Simulation summary

EAM (force field) run on Fe2Co5 in C2/m finished: lowest q = 0 optical phonon frequency ν_opt (minus sign if imaginary) = 129.7 cm^-1
HSE06@PBE run on monoclinic HZO in Pc, (010)-oriented surface, 15.1 Å film finished: calculated direct gap Eg,dir = 5.364 eV
PET-OMat-S (machine-learned potential) run on trigonal HfTiSe2Te2 in P3m1, neutral hafnium-on-titanium antisite defect, 24-atom cell, from the pure elements (remark: doubtful: it includes the strain energy of another functional's geometry) finished: formation energy E_f = -0.46 eV
r2SCAN run on monoclinic Al2GeSiO7 in Cm, fluorine at the oxygen position (site 5 of 5), 7.14% F finished: lattice parameter along the a axis = 6.302 angstrom, lattice parameter b = 7.782 angstrom, cell parameter along the c axis = 5.143 angstrom, mean dopant–nearest-neighbour distance = 1.704 angstrom, lattice volume change on a per-atom basis = 3.145 %
GFN1-xTB (tight binding) run on W3S4Se2, sheet finished: calculated max. energy gap near EF = 2.129 eV, calculated HOMO-LUMO gap = 2.129 eV
MACE-MPA-0 (machine-learned potential) run on double perovskite LiSr2ReO6 in I4/m finished: mean atomic volume = 12.6 Å³ per atom
revPBE run on tetragonal In5P3Bi2 in I-4m2, (100)-oriented surface, 8.8 Å film finished: E_vac − E_VBM = 4.07 eV
SevenNet-l3i5+D3(BJ) (machine-learned potential) run on CaAl2Si2-type BaCd2As2, (10-11)-oriented surface, 6.9 Å film finished: specific surface energy = 0.78 J m⁻²
PET-OMat-S (machine-learned potential) run on cubic Ni3RuSi8 in Pm-3m finished: mean atomic volume = 13.8 Å³ per atom
r2SCAN run on Ti2Ga in P63/mmc, In substituting for Ga, 1 in 12 finished: lattice parameter along the a axis = 4.523 angstrom, cell parameter along the c axis = 5.473 angstrom, ⟨d⟩ from the doped site to its 11 NNs = 2.876 angstrom, lattice volume change on a per-atom basis = 1.296 %
PBEsol run on tetragonal SrCaSbI in P4/mmm, (110)-oriented surface, 6.6 Å film finished: specific surface energy = 0.27 J m⁻²
PBE run on rutile hafnium oxide in P4_2/mnm finished: enthalpy of formation = -3.55 eV per atom; vs experiment: HfO2 (monoclinic, P21/c): formation enthalpy -1144.7 kJ/mol, or -3.9547 eV/atom (298 K)
r2SCAN run on orthorhombic TaWSi4 in Cmmm finished: lattice parameter along the a axis = 4.586 angstrom, lattice parameter b = 7.957 angstrom, cell parameter along the c axis = 4.582 angstrom
PBE run on monoclinic YSc4N5 in C2/m, (100)-oriented surface, 9.4 Å film finished: average nearest-neighbor distance ⟨dNN⟩ = 2.104 angstrom, vertical distance between the film's topmost and bottommost nuclei = 7.893 angstrom, minimum atomic pair distance r_min = 2.019 angstrom
Stillinger-Weber (force field) run on rhombohedral ZnHgSSe in R3m, (11-20)-oriented surface, 8.1 Å film finished: specific surface energy = 0.79 J m⁻²
PBE0@PBE run on 1T-hafnium disulfide in P-3m1, two-dimensional crystal, 1 layer finished: E_vac − E_VBM = 7.23 eV
PBE run on α-manganese sulfide, (001)-oriented surface, 5.1 Å film (remark: not the ground state) finished: specific surface energy = 0.27 J m⁻²
r2SCAN run on monoclinic YScTa2O8 in P2 (remark: doubtful) finished: hole effective mass mh* harmonically averaged over directions = 2.683 m0
PBEsol run on tetragonal CeRu2Si2 in I4/mmm, (100)-oriented surface, 6.2 Å film finished: vacuum work function = 4.19 eV
PBE run on cristobalite-like boron arsenate finished: enthalpy of formation = -1.67 eV per atom
PBE+D3(BJ) run on tetragonal diindium pentatelluride in I4/m, (100)-oriented surface, 12.0 Å film (remark: doubtful: it includes the strain energy of another functional's geometry) finished: specific surface energy = 0.44 J m⁻²
LDA run on Bi5SbTe8Se, sheet (remark: doubtful) finished: E_vac − E_VBM = 5.55 eV
PBEsol run on orthorhombic disilicon dinitride oxide in Cmc2_1, neutral silicon monovacancy, 30-atom cell, from the pure elements (remark: doubtful: it includes the strain energy of another functional's geometry) finished: formation energy E_f = 13.09 eV
HSEsol run on trigonal HgSnNP in P3m1, (11-20)-oriented surface, 7.9 Å film finished: calculated direct gap Eg,dir = 1.353 eV
LDA run on beta-Zr2N2S, neutral zirconium self-interstitial, 40-atom cell, from the pure elements (remark: doubtful: it includes the strain energy of another functional's geometry) finished: formation energy E_f = 3.22 eV
r2SCAN run on 6H-ZnS in P63mc, (10-10) surface, 10.8 Å film (remark: doubtful: it includes the strain energy of another functional's geometry) finished: specific surface energy = 0.93 J m⁻²
r2SCAN run on orthorhombic La3Sc in Imm2, (100)-oriented surface, 9.0 Å film (remark: doubtful: it includes the strain energy of another functional's geometry) finished: specific surface energy = 0.82 J m⁻²
r2SCAN run on Ti3VWSi3 in P6322 (remark: doubtful: the average over energy may be far from the value at the Fermi level itself, and can even change the other way) finished: average DOS within approximately ±0.4 eV of the Fermi level = 0.623 states/eV per atom
PBE run on willemite-II silicon nitride, neutral nitrogen monovacancy, 28-atom cell finished: net spin magnetisation per cell = 1 μ_B, largest single-site spin moment (m_max) = 0.266 μ_B
AM05 run on cubic VZn3 in Pm-3m, (111)-oriented surface, 6.5 Å film finished: vacuum work function = 3.67 eV
PBE run on tetragonal TiGeSb in P4/nmm, (100)-oriented surface, 9.2 Å film finished: vacuum work function = 4.21 eV
PBE0 run on trigonal Ge3Si in P3m1 finished: calculated max. energy gap near EF = 1.160 eV, calculated HOMO-LUMO gap = 1.160 eV